Simulation summary

According to PBE, Dy5Tl4 (space group P63/mcm) (remark: 4f moments left out) has a net magnetic moment of 0.0 μB per atom.
At the r2SCAN+D4 level, AlLiSiO$_4$ (space group I$\bar{4}$) shows a net magnetic moment of 0.0 μB per atom.
According to r2SCAN+rVV10, Sn$_3$LiSbTe$_5$ (space group R3m) has a net magnetic moment of 0.0 μB per atom.
According to r2SCAN+rVV10, InAlSe3 (space group R3m) has a net magnetic moment of 0.0 μB per atom.
At the r2SCAN level, potassium chromium oxide (KCrO$_2$) (space group R$\bar{3}$m) shows a net magnetic moment of 0.0 μB per atom.
At the r2SCAN level, copper magnesium cobalt oxide (Cu$_3$MgCo$_4$O$_{12}$) (space group Im$\bar{3}$) shows a net magnetic moment of 0.1 μB per atom.
According to r2SCAN+U, Sr4V3TcO12 (space group Im-3m) has a net magnetic moment of 0.0 μB per atom.
According to r2SCAN, lanthanum rhodium boride (LaRh$_2$B) (space group Cmcm) has a net magnetic moment of 0.0 μB per atom.
At the r2SCAN+rVV10 level, TcBr3 (space group P63/mcm) shows a net magnetic moment of 0.0 μB per atom.
According to r2SCAN+rVV10, bismuth aluminum oxide (BiAlO$_3$) (space group Cm) has a net magnetic moment of 0.0 μB per atom.
At the r2SCAN level, sodium lutetium sulfide (NaLu$_5$S$_8$) (space group C2/m) shows a net magnetic moment of 0.0 μB per atom.
At the r2SCAN level, lithium nickel fluoride (LiNi$_2$F$_6$) (space group P4$_2$/mnm) shows a net magnetic moment of 0.0 μB per atom.
At the PBE0 level, rubidium fluoride (RbF$_3$) (space group I4/mcm) shows a net magnetic moment of 0.0 μB per atom.
At the r2SCANh level, ordered Mg$_{0.5}$Zn$_{0.5}$BeSe$_2$ (space group I$\bar{4}$) shows a net magnetic moment of 0.0 μB per atom.
At the PBE level, P$_4$O$_9$ (space group R3) shows a net magnetic moment of 0.0 μB per atom.
At the r2SCAN+U level, vanadium technetium fluoride (VTcF$_6$) (space group R$\bar{3}$) shows a net magnetic moment of 0.0 μB per atom.
According to HSE06+D3, TlSbO$_2$ (space group Imma) has a net magnetic moment of 0.0 μB per atom.
According to r2SCAN, the Th-Ir compound ThIr$_2$ (space group Fd$\bar{3}$m) has a net magnetic moment of 0.0 μB per atom.
At the PBE level, LuSbO4 (space group P21/c) shows a net magnetic moment of 0.0 μB per atom.
According to r2SCAN, Sc2Ni2Si (space group Cmce) has a net magnetic moment of 0.0 μB per atom.
According to r2SCAN, thorium titanium nitride (ThTi$_2$N$_4$) (space group P2/c) has a net magnetic moment of 0.0 μB per atom.
According to optB86b-vdW, copper zirconium bromide (Cu$_2$ZrBr$_6$) (space group P$\bar{3}$) has a net magnetic moment of 0.0 μB per atom.
At the PBEsol level, titanium telluride (Ti$_2$Te) (space group C2/m) shows a net magnetic moment of 0.0 μB per atom.
At the r2SCAN level, rhenium nitride (Re$_3$N) (space group P$\bar{6}$m2) shows a net magnetic moment of 0.0 μB per atom.
At the PBE level, GdZn2 (space group Imma) shows a net magnetic moment of 2.5 μB per atom.
At the r2SCAN level, copper nickel oxide (Cu$_4$NiO$_5$) (space group I4/m) shows a net magnetic moment of 0.0 μB per atom.
At the r2SCAN+D4 level, ordered PSe$_{0.5}$S$_{0.5}$ (space group Cmc2$_1$) shows a net magnetic moment of 0.0 μB per atom.
At the r2SCAN level, calcium mercury silicide (Ca$_2$HgSi) (space group Fm$\bar{3}$m) shows a net magnetic moment of 0.0 μB per atom.
According to r2SCAN, LiCu2Sn (space group P63/mmc) has a net magnetic moment of 0.0 μB per atom.
At the r2SCAN+rVV10 level, Ag$_2$B$_4$O$_7$ (space group C2) shows a net magnetic moment of 0.0 μB per atom.
According to r2SCAN+U, ThFeI$_5$Br (space group P1) has a net magnetic moment of 0.0 μB per atom.
According to PBE, manganese iron cobalt antimonide (Mn$_2$FeCoSb$_4$) (space group P2/m) has a net magnetic moment of 0.9 μB per atom.